Calculations on a bromine-on-oxygen substitution (BrO) in beta-Ga₂O₃ (charge +2, spin 1/2, on the O site with 3 Ga at a mean 1.91 Å, about C1 symmetry, nucleus: Br with 3 Ga at 2.48 to 2.64 Å and 2 O at 2.51 to 2.81 Å, part of the defect, 2.51 Å from the atom with the most spin) with DD-PBE0 on HSE06 geometries (remark: this charge is never the stable one) yield a ⁷⁹Br nuclear quadrupole coupling constant (NQCC), eQV_zz/h of 188 MHz and an integrated spin magnetization in the atom's Voronoi volume of 0.245 electrons.